DFT results

Q: What does PBEsol on HSE06 geometries give for a vacancy of Ga next to interstitial F in wurtzite GaN (space group P63mc) (charge +1, spin 3/2, about C3v symmetry, nucleus: N with 4 Ga at 1.94 to 1.96 Å, 2.95 Å from the atom with the most spin, mean of 6 alike) (remark: a state with opposed spins is lower; the ground state is unsure)?
A: The isotropic ¹⁴N hyperfine coupling a is 1.28 MHz, the axial ¹⁴N hyperfine coupling b (A∥ = a + 2b) is 0.89 MHz, the quadrupole coupling eQVzz/h of ¹⁴N is 0.14 MHz and the net spin on the atom (in its Voronoi cell) is 0.051 electrons.

Task: estimate the r2SCAN+rVV10//rev-vdW-DF2 result for WO((CH3)3CN) adsorbed on the W(110) surface (remark: the same calculation in rev-vdW-DF2 missed its lab check).
Answer: formation energy (against W(s), CH4(g), NH3(g), H2O(g) and H2(g)) 0.75 eV

Task: estimate the PBEsol + Boltzmann transport result for L10 TiAl(111) under a thin melt-quenched TiN layer (layer loading 43 atoms per square nanometre, mean of 2 model structures, 111 Å² cell in plane) (remark: the same calculation in r2SCAN missed its lab check on pure metals; a learned potential made the layer; so thin a layer can crystallize, which makes the result depend on the cell; a lower electronic state was found but not used).
Answer: diffuseness 1 - p of electron scattering (share of drift momentum lost, 0 if specular) 0.867, added resistivity times thickness per surface of a thick film (averaged over current directions) 15.40 μΩ cm nm, added resistivity times thickness per surface of a thick film (current along [1-10]) 12.10 μΩ cm nm and added resistivity times thickness per surface of a thick film (current along [11-2]) 18.70 μΩ cm nm

Task: estimate the r²SCAN result for an O atom (bonded to 3 Ga; 2.93 Å from the defect) at an O vacancy (charge +2; the missing O was bonded to 1 Ga and 2 Zn; nearest metals Zn at 2.2 Å, Zn at 2.4 Å, Ga at 2.5 Å, Ga at 2.7 Å and Ga at 2.7 Å) in amorphous InGaZnO4 generated with a cooling rate of 270 K/ps (remark: not checked against measurements; a learned potential made the glass; includes a lasting rearrangement of the glass; without the cell's charged background, about 0.2 eV higher per unit of positive charge; with the core hole its sign may differ).
Answer: initial-state O 1s binding-energy shift (relative to its element's mean in the defect-free film) 0.28 eV and initial-state O 1s binding-energy shift (relative to the same atom without the defect) 0.14 eV